Relaxed structures from a DFT study of Ta on Zr's site next to interstitial O in ZrO2 (P21/c)

They can include metastable forms, forms that only their symmetry keeps from distorting, and reference structures, such as a clean host or a free molecule. Many lattices were held, and may come from another functional. Learned potentials proposed many of the starting structures, and made any amorphous part.

A supercell with the defect (97 O, 1 Ta and 47 Zr atoms, net moment 1 μB), relaxed in HSE06:
145
Lattice="-4.2917 -10.4497 -5.2508 4.2917 -10.4497 5.2508 -11.1685 5.2249 5.2802" pbc="T T T"
Zr -3.379 -10.229 -3.703
O -4.945 -9.104 -2.743
O -4.491 -11.799 -2.486
O -4.487 -6.557 -2.49
O -2.595 -4.266 -1.855
O -2.614 -14.788 -1.828
O -2.618 -9.553 -1.832
O -7.766 -9.541 -1.804
Zr -6.061 -10.67 -1.484
Zr -6.059 -5.448 -1.51
Zr -3.805 -13.296 -1.079
Zr -8.966 -8.054 -1.081
Zr -3.807 -8.05 -1.082
O -2.103 -17.408 -0.788
O -7.254 -12.162 -0.755
O -2.104 -12.167 -0.787
O -12.431 -6.927 -0.765
O -7.257 -6.938 -0.769
O -2.096 -6.927 -0.791
O -0.264 -19.713 -0.157
O -0.2 -9.196 -0.159
O -5.373 -14.42 -0.107
O -0.24 -14.44 -0.132
O -10.538 -9.175 -0.113
O -5.371 -9.169 -0.097
O -10.54 -3.951 -0.118
O -5.358 -3.946 -0.126
O -0.236 -3.938 -0.122
O -4.92 -11.721 0.141
O -10.092 -6.49 0.13
O -4.926 -6.492 0.141
O -3.042 -13.974 0.798
O -8.22 -8.717 0.84
O -3.017 -8.746 0.787
O -13.396 -3.507 0.817
O -8.192 -3.505 0.756
O -3.029 -3.522 0.79
Zr -1.347 -18.069 1.115
Zr -6.485 -12.846 1.119
Zr -1.343 -12.837 1.116
Zr -11.648 -7.61 1.111
Zr -6.507 -7.59 1.145
Zr -1.299 -7.645 1.105
Zr -11.663 -2.387 1.116
Zr -6.499 -2.382 1.117
Zr -1.347 -2.402 1.177
Zr -4.246 -15.464 1.532
Zr 0.903 -15.446 1.514
Zr 1.065 -10.32 1.487
Zr -9.394 -10.248 1.532
Zr -4.246 -10.214 1.542
Zr -9.405 -4.969 1.515
Zr 0.915 -5.008 1.526
Zr -4.241 0.211 1.549
Zr -4.238 -5.016 1.551
O -2.535 -16.594 1.847
O -2.543 -11.352 1.839
O -7.679 -11.347 1.84
O -7.685 -6.059 1.815
O -2.52 -6.147 1.846
O -12.849 -6.128 1.863
O -7.703 -0.91 1.863
O -2.557 -0.929 1.926
O -5.805 -14.34 2.514
O -0.653 -14.337 2.505
O -0.539 -9.152 2.481
O -10.978 -9.11 2.514
O -5.822 -9.108 2.529
O -10.989 -3.875 2.502
O -5.797 -3.874 2.517
O -0.646 -3.901 2.525
O -5.799 1.339 2.506
O -5.357 -17.02 2.758
O -10.525 -11.838 2.762
O -5.359 -11.789 2.766
O -0.217 -11.808 2.767
O -10.502 -6.563 2.772
O -5.358 -6.558 2.768
O -0.191 -6.595 2.754
O -10.529 -1.323 2.775
O -5.36 -1.338 2.771
O -8.617 -4.205 3.334
O -8.636 -14.773 3.425
O -3.469 -14.776 3.412
O 1.819 -9.586 3.435
O -3.458 -9.523 3.404
O -3.454 -4.322 3.421
O -8.633 0.906 3.433
O -8.715 -9.677 3.459
Zr -6.925 -15.899 3.734
Zr -1.762 -10.666 3.72
Zr -1.761 -5.473 3.735
Zr -6.926 -0.227 3.744
Zr -12.083 -10.694 3.751
Zr -6.936 -10.683 3.751
Zr -12.071 -5.446 3.76
Zr -6.986 -5.415 3.761
Zr -12.083 -0.199 3.753
Zr -9.869 -8.107 4.12
Zr 0.505 -8.096 4.136
Zr -9.846 -13.311 4.164
Zr -4.669 -13.279 4.152
Zr 0.471 -13.276 4.162
Zr -4.7 -8.05 4.17
O -7.922 -7.314 4.152
Zr -9.84 -2.81 4.163
Zr -4.666 -2.839 4.162
Zr -9.83 2.378 4.168
O -8.127 -12.202 4.469
O -2.963 -12.147 4.467
O -2.966 -6.94 4.479
O -8.126 -1.697 4.502
O 2.149 -12.014 4.652
O -1.069 -9.183 5.113
O -6.238 -9.206 5.159
O -6.211 -3.927 5.152
O -10.947 -11.754 5.408
O -5.804 -11.729 5.396
O -0.636 -11.72 5.398
O -10.95 -6.535 5.406
O -5.735 -6.527 5.423
O -0.615 -6.517 5.374
O -8.279 -5.75 5.394
O -10.945 -1.255 5.404
O -5.785 -1.267 5.391
O -10.981 3.961 5.39
O -3.89 -8.761 6.044
O 1.26 -8.769 6.037
O -9.089 -8.707 6.019
O -3.897 -3.523 6.061
O -9.106 -3.436 6.118
O -9.074 1.72 6.06
Zr -7.417 -7.554 6.294
Zr -2.199 -7.625 6.353
Zr -7.355 -2.401 6.378
Zr -5.123 -10.21 6.791
Zr -5.11 -5.001 6.788
O -8.555 -11.322 7.1
O -3.41 -6.145 7.113
O -8.541 -0.881 7.11
O -8.684 -6.422 7.561
O -6.661 -9.046 7.768
O -6.733 -3.947 7.788
O -6.285 -6.479 8.102
Ta -7.8 -5.537 9.086
